{"compound": "FrRb3Se2", "space_group": "P-4m2", "system": "neutral Rb vacancy (site 3 of 3), 24-atom cell", "method": "r2SCAN meta-GGA", "total magnetic moment per cell [μB]": 1, "maximum local spin moment [μB]": 0.177}
{"compound": "NiSn4", "space_group": "#125", "method": "MACE-MPA-0 (machine-learned potential)", "ΔE_f [eV/atom]": -0.10}